{"formula": "Al4PAs2Sb", "sg": "P3m1", "xc": "DFT (PBE)", "elastic constant C13 [GPa]": 30.72, "elastic constant C33 [GPa]": 136.9, "elastic constant C44 [GPa]": 29.48, "Poisson's ratio (Hill average)": 0.262, "Vickers hardness (empirical estimate) [GPa]": 5.499, "longitudinal speed of sound in a polycrystal [km/s]": 5.681}
{"formula": "Y2AlSi2", "sg": "Immm", "case": "aluminum-site indium, 25% In-doped", "xc": "DFT (r2SCAN)", "density of states within about 0.4 eV of the Fermi level [states/eV per atom]": 0.385}
{"formula": "La4HfTi3O14", "sg": "R-3m", "xc": "DFT (r2SCAN)", "formation energy [eV/atom]": -3.72}
{"formula": "BiSbSe3", "sg": "R3m", "xc": "rev-vdW-DF2", "volume [Å³/atom]": 28.0}
{"formula": "TaWS4", "sg": "P-6m2", "case": "tantalum-site niobium, sublattice concentration 1/4", "xc": "vdW-DF-C09", "density of states within about 0.4 eV of the Fermi level [states/eV per atom]": 0.338}
{"formula": "nickeline (NiAs)", "case": "(11-20) facet, 9.1 Å thick", "xc": "DFT (PBE)", "mean distance to the nearest neighbour [Å]": 2.363, "distance between the film's outermost nuclei [Å]": 7.348, "shortest distance between two atoms [Å]": 2.293}
{"formula": "Re2Al", "sg": "I4/mmm", "case": "neutral rhenium vacancy defect, 27-site supercell, μ_Al at the Al-rich limit", "xc": "DFT (PBE)", "remark": "doubtful: it includes the strain energy of another functional's geometry", "formation energy [eV]": 2.53}
{"formula": "(110) RbNaClI surface", "sg": "P4mm", "case": "6.5 Å thick", "xc": "DFT (PBEsol)", "ionization potential [eV]": 5.94}
{"formula": "(001) Fe2Co surface", "sg": "Fmmm", "case": "6.0 Å thick", "xc": "MEAM (force field)", "surface energy [J/m2]": 2.41}
{"formula": "(010) Ta4VC5 surface", "sg": "Immm", "case": "6.6 Å thick", "xc": "PET-OMat-S (machine-learned potential)", "surface energy [J/m2]": 1.20}
{"formula": "AlN", "sg": "F-43m", "xc": "DFT (PBEsol)", "lattice constant a [Å]": 4.380, "density [g/cm³]": 3.240, "mean distance to the nearest neighbour [Å]": 1.897, "shortest distance between two atoms [Å]": 1.897, "expt.": "a = 4.38 Å (zincblende); AlN (P63mc): density = 3.23 g/cm³ (298 K)"}
{"formula": "(100) CsCNS surface", "sg": "Pnma", "case": "8.2 Å thick", "xc": "DFT (r2SCAN)", "calculated smallest direct gap [eV]": 4.830}